DFT results

We ran N12 on neutral boron at an interstitial site (B(i)) in Ag9Cu (Pmmm, No. 47) (supercell of 40 atoms, under copper-rich conditions) (remark: doubtful: it includes the strain energy of another functional's geometry) and found that its E_form is 1.5 eV.
We ran PBEsol on a neutral nickel vacancy (V(Ni)) (site 3 of 3) in B3Ni7 (P6_3mc, No. 186) (supercell of 40 atoms, under boron-rich conditions) and found that its E_form is 1.1 eV.
We ran PBEsol on a neutral copper-on-tin antisite (Cu(Sn)) (site 2 of 3) in Au3CuNi2Sn6 (P-3m1, No. 164) (36-atom cell, chemical potentials of the pure elements) and found that its E_form is 1.4 eV.
When a neutral tellurium vacancy (V(Te)) (next to 4 Zn) in MgSe2TeZn2 (P3m1, No. 156) (48-atom cell, chemical potentials of the pure elements) is calculated with PET-OMat-S (machine-learned potential), the E_form is 2.7 eV.